First-principles data

Calculations on a surface Zr atom (bonded to 6 O; 1.8 Å below the adsorbate-free surface's top heavy atom) beside reacted Hf(NEt2)4 (turned into C16H41HfN4 (with H from the slab, on O)) on hydroxylated monoclinic ZrO2(-111), with 4.5 bridging OH per nm² (coverage 0.56 per nm²) with PBEsol ΔSCF on r2SCAN+rVV10 geometries (remark: its lab check passed, but had no case like this; other products may be lower; less sure for a transition metal in a compound) yield a zirconium 3d5/2 core-electron binding energy shift (ΔCEBE) from the same level in the substrate of 0.07 eV.